r²SCAN+rVV10 run on Ba₄Nb₂WO₁₂ [R3m, rhombohedral] finished: ΔHf = -3.17 eV atom⁻¹
r²SCAN+U run on Ba5Co4MnO14 [P21] finished: ΔHf = -2.11 eV atom⁻¹
r2SCAN meta-GGA run on Ce₅Si₃ [P6₃/mcm, hexagonal] finished: ΔHf = -0.61 eV atom⁻¹
r2SCAN meta-GGA run on LaMnN₂ [I-42d, tetragonal] finished: ΔHf = -0.94 eV atom⁻¹
r2SCAN meta-GGA run on TaPd₁₅Se₃₂ [P1, triclinic] finished: ΔHf = -0.33 eV atom⁻¹
r²SCAN+rVV10 run on Sc8C3OS4 [R-3m] finished: ΔHf = -1.89 eV atom⁻¹
r2SCAN meta-GGA run on Bi₂TiO₅ [Pnma, orthorhombic] finished: ΔHf = -2.05 eV atom⁻¹
r2SCAN meta-GGA run on Cu2GaS3 [Cc] finished: ΔHf = -0.59 eV atom⁻¹